Simulation summary

| Crystal | Symmetry | Case | Theory | Result |
|---|---|---|---|---|
| SnSi7 | Amm2, orthorhombic | bismuth dopant on a tin site (Bi_Sn), sublattice concentration 1/4 | r2SCAN meta-GGA | substitutional energy 1.11 eV |
| RuCoNi | P3m1, trigonal | - | DFT (PBE) | atomic volume 12.1 Å³/atom |